DFT results

Ni3C (P6322) / SevenNet-l3i5 (machine-learned potential) / E_f: 0.02 eV atom⁻¹; vs expt.: Ni3C (R-3c): formation enthalpy = 37.656 kJ/mol (298 K)